Calculated properties

Task: estimate the r2SCAN+rVV10 result for the etch step (*Ge)2GeF2 + HF(g) + H2O(g) → (*Ge)GeF3 + *GeH + H2O(g) (HF breaking the Ge-Ge back bond, with H2O as the proton's relay; once the site has reacted with 1 HF) on germanium (100) surface in the 2×1 reconstruction with one hydrogen atom at each end of every dimer (in-plane cell area of 1.28 nm²).
Answer: Ge-F distance at the transition state (a bond that the reaction forms) 1.76 Å, O-H distance at the transition state (a bond that the reaction forms) 0.97 Å, Ge-H distance at the transition state (a bond that the reaction forms) 1.99 Å, scissile F–H bond length in the transition structure 2.72 Å, scissile O–H bond length in the transition structure 1.13 Å and scissile Ge–Ge bond length in the transition-state geometry 3.43 Å